First-principles data

At the r²SCAN level, V₅Ru₆In in Immm, #71 shows a V/N of 13.9 Å3/atom.
At the r²SCAN+rVV10 level, Na₂CeScSe₄ in P2/m, #10 shows a b-axis electron effective mass of 0.62 m₀, an electron effective mass at 9° from the normal to the bc plane of 0.75 m₀ and a me* (9° from [001]) of 1.3 m₀.
According to r²SCAN, Al(SeO₄)F in C2/c, #15 has an effective mass of holes at 8° to the bc-plane normal of 2.2 m₀, a b-axis hole mass mh,b of 2.7 m₀ and an effective mass of holes at 8° to the c-axis of 7.1 m₀.
According to r²SCAN, Sc₄HfAu₅ in P4/mmm, #123 has a mean Bader basin volume V_Bader of Sc of 11.0 Å³, a mean Bader basin volume V_Bader of Hf of 14.6 Å³ and a mean Bader basin volume V_Bader of Au of 27.1 Å³.